Computed values

## Ag8Ni in I4/mmm, +3% biaxial strain in the (001) plane
PBEsol results
remark: doubtful
average DOS within approximately ±0.2 eV of the Fermi level: 0.336 states/eV per atom

## Mo$_2$W$_5$Nb in I4/mmm
HSE06 results
average DOS within approximately ±0.4 eV of the Fermi level: 0.336 states/eV per atom

## C$_2$P$_2$O$_6$Te$_2$ in C2/c, pressure: 6 GPa
HSE06+D3 results
mass per unit volume: 4.798 g/cm^3
mean NN distance: 1.548 Å
mean distance d$_{avg}$ of the 2 nearest atoms from the Te site: 2.030 Å

## CuAg$_3$F$_8$ in R$\bar{3}$m
PET-MAD-S 1.6 (machine-learned potential) results
compression modulus: 99 GPa